{"formula": "ZnIn2HfO6", "sg": "No. 146", "case": "on the lattice of ZnIn2GeO6", "xc": "r2SCAN", "remark": "without LO-TO splitting", "maximum zone-center phonon frequency (no LO-TO splitting) [1/cm]": 738}
{"formula": "Nb3N2", "sg": "No. 167", "xc": "PBEsol", "N(E) within ~0.2 eV of E_F [states/eV per atom]": 0.510, "Hill-averaged shear modulus G_H [GPa]": 137.9, "Hill-averaged Young's modulus [GPa]": 357.7, "elastic stiffness c11 [GPa]": 476.8, "elastic stiffness c12 [GPa]": 182.4, "elastic stiffness c13 [GPa]": 220.5}